crystal, space group, case, theory, remark, result, experimental value
Co2Al3V5O20, Cmcm, element: Li, r2SCANh, -, mean binding energy of lithium in the interstices 3.51 eV per atom; mean lithium intercalation potential 3.51 V; ΔV/V0 on Li insertion 4.5 %; moles of Li atoms taken up per mole of host formula units 1; computed band gap after filling with lithium 1.21 eV; average Li intercalation voltage 3.51 V, -
cubic BBe2Na, Fm-3m, -, r2SCAN meta-GGA, -, average volume per atom 9.7 Å³/atom, -
monoclinic CsSeTl, C2/m, -, r2SCAN+rVV10, -, bulk modulus B 20 GPa, -
CoSeO3·H2O, P21, "double counting: following, kelvin: 600", PBEsol+DMFT at 600 K, -, "proportion of states on the magnetic ions at the poorer edge of the DMFT band gap, defined as 0 if the gap is absent or set by a broad band 22 %; average long-lived magnetic moment of the Co atoms from DMFT 2.9 Bohr magnetons", -
trigonal Cl3Cs3I6Sb2, P-3m1, -, HSEsol, -, computed minimum direct band gap 2.03 eV; computed band gap including spin-orbit coupling 1.89 eV; calculated density 4.46 g cm⁻³; energy above the lowest-energy combination of other phases 15 meV/atom, -
Rb2S3, Cmc21, -, HSE06 hybrid DFT, -, computed bandgap 2.39 eV, -
NaCuVS3, Pnma, -, r2SCAN meta-GGA, the magnetic order is undecided, maximum on-site magnetic moment 1.07 Bohr magnetons; saturation magnetic polarisation Js 0.10 T, -
monoclinic FO3TaZn, Pc, -, r2SCAN+rVV10, -, calculated density 7.65 g cm⁻³; energy above the lowest-energy combination of other phases 20 meV/atom; cohesive energy 6.01 eV per atom, -
monoclinic Mn3O4Rb2, C2/c, -, r2SCAN meta-GGA, -, calculated density 4.67 g cm⁻³; cohesive energy 4.25 eV per atom, -
orthorhombic Li4O4S2, Ima2, -, r2SCAN meta-GGA, -, net spin moment 0.00 μB per atom, -
monoclinic CsSe4TlY2, P2/m, -, r2SCAN+rVV10, -, average volume per atom 30.4 Å³/atom, -
orthorhombic Fe2O5V, Cmc2_1, -, r2SCAN+U, -, maximum spin polarization of the current over all directions 0.0 %; maximum altermagnetic spin splitting 0.00 eV; average altermagnetic spin splitting 0.000 eV; stabilization energy of the best altermagnetic state over the best non-altermagnetic state -54.5 meV per magnetic atom, -
tetragonal AsCr2O6, P4_2/mnm, -, r2SCAN+U, -, net spin moment 0.56 μB per atom, -
orthorhombic Br5ClEu3, Imm2, -, r2SCAN+rVV10, -, net spin moment 2.33 μB per atom, -
triclinic Fe2HgO6Ta, P-1, -, r2SCAN+U, -, average volume per atom 16.9 Å³/atom, -
antifluorite K2S, -, -, r2SCAN meta-GGA, -, calculated density 1.80 g cm⁻³; energy above the lowest-energy combination of other phases -188 meV/atom; cohesive energy 2.82 eV per atom, "density 1.805 g/cm³ (C1 (antifluorite)), cohesive energy 199.9 kcal/mol, or 2.89 eV per atom (experimental atomization energy per formula unit)"
orthorhombic PtSc2Sn, Pnma, -, r2SCAN meta-GGA, -, average volume per atom 21.0 Å³/atom, -
tetragonal I2KTl, I4/mmm, -, r2SCAN meta-GGA, -, calculated density 4.17 g cm⁻³; energy above the lowest-energy combination of other phases 31 meV/atom; cohesive energy 2.56 eV per atom, -
AgZn2InS4, Pmn21, -, HSE06 hybrid DFT, -, computed minimum direct band gap 2.27 eV; calculated density 4.49 g cm⁻³; energy above the lowest-energy combination of other phases 14 meV/atom, -
orthorhombic CdCsNaO2, Pnma, -, r2SCAN meta-GGA, -, calculated density 5.43 g cm⁻³; energy above the lowest-energy combination of other phases 21 meV/atom; cohesive energy 2.98 eV per atom, -
monoclinic Al2H2MgO5, C2/m, -, HSE06 hybrid DFT, -, computed bandgap 6.96 eV, -
monoclinic AgLiMn2O5, C2/m, -, DFT (PBEsol), -, maximum on-site magnetic moment 2.32 Bohr magnetons; saturation magnetic polarisation Js 0.00 T; magnetic energy difference ΔE = E_other − EFM (lowest-energy other order) -19 meV per magnetic atom, -
hexagonal CaRh3Si2, P6/mmm, -, r2SCAN meta-GGA, -, calculated density 6.96 g cm⁻³; cohesive energy 5.58 eV per atom; electronic density of states at the Fermi level N(EF) 0.32 per eV per atom, -
orthorhombic AgAuGd, Pnma, -, r2SCAN meta-GGA, -, net spin moment 0.00 μB per atom, -
Li2HgO2, Fddd, -, HSE06 hybrid DFT, -, enthalpy of formation -1.28 eV per atom, -
CsKCa2F6, Cmmm, -, r2SCAN0, -, enthalpy of formation -3.77 eV per atom, -
β-Cu2O7P2, -, compare: mixture, PBEsol against the same mixture, -, ΔE vs. competing-phase mixture (PBEsol) -11 meV/atom, -
hexagonal Gd3Ir2RhSn3, P-62m, -, r2SCAN meta-GGA, -, enthalpy of formation -0.89 eV per atom, -
double perovskite Cs2F6InK, -, -, PBE0, -, net spin moment 0.00 μB per atom, -
Mg2Hf2Zr3O12, P1, -, DFT (PBE), -, computed minimum direct band gap 4.06 eV, -
rhombohedral AlCo3Y2, R-3m, -, r2SCAN meta-GGA, -, enthalpy of formation -0.22 eV per atom, -
triclinic Fe3Mg3O12Ti2, P1, -, r2SCAN meta-GGA, -, calculated density 4.34 g cm⁻³; cohesive energy 5.60 eV per atom, -